trigonal V2WMoS8 [P3m1, no. 156], neutral vanadium self-interstitial, 36-atom cell, from the pure elements by optB88-vdW (remark: doubtful: it includes the strain energy of another functional's geometry) → defect formation enthalpy ΔHf -0.62 eV
orthorhombic Mn2FePdNi8 [Amm2, no. 38], neutral vacant nickel site (site 3 of 5), 24-atom cell, from the pure elements by HSE06 (remark: doubtful: it includes the strain energy of another functional's geometry) → defect formation enthalpy ΔHf 2.34 eV
clinopyroxene CoGeO3, neutral germanium-on-cobalt antisite defect (site 2 of 2), 40-atom cell, from the pure elements by PBEsol → defect formation enthalpy ΔHf -0.23 eV
trigonal Ca3Cu2Zn2P4 [P-3m1, no. 164], neutral interstitial hydrogen, 44-atom cell, from the pure elements by r2SCAN+D4 (remark: doubtful: it includes the strain energy of another functional's geometry) → defect formation enthalpy ΔHf 0.55 eV